DFT results

With r²SCAN+rVV10, under hydrostatic pressure, we obtain for Se6Br2 [C2] a bulk modulus under hydrostatic pressure of 12 GPa.

With DFT (r2SCAN), we obtain for KScP2O7 [R3m] a bulk modulus under hydrostatic pressure of 112 GPa and a highest vibration at Γ, without the longitudinal shift of 1129 cm⁻¹.

Calculations on Ba3WO5Cl2 [Imm2] with r²SCAN+rVV10, under hydrostatic pressure yield a bulk modulus under hydrostatic pressure of 44 GPa.

With r²SCAN, under hydrostatic pressure, we obtain for Li3BiBrCl5 [P1] a bulk modulus under hydrostatic pressure of 24 GPa.

Calculations on Ra2AsBr [R-3m] with r²SCAN+rVV10, under hydrostatic pressure yield a bulk modulus under hydrostatic pressure of 27 GPa.

Calculations on NaBi2InO6 [P3] with r²SCAN, under hydrostatic pressure yield a bulk modulus under hydrostatic pressure of 102 GPa.